First-principles data

orthorhombic MnCu2Pt2Pd4 (Imm2)
functional: PET-OMat-S (machine-learned potential)
V/N: 14.5 Å³ per atom

ZrPtS4 (P2/m), +2% biaxial strain in the (100) plane
functional: MACE-MPA-0+D3(BJ) (machine-learned potential)
energy relative to the unstrained structure: 6.404 meV atom⁻¹
mean in-plane stress (negative in compression): 2.465 GPa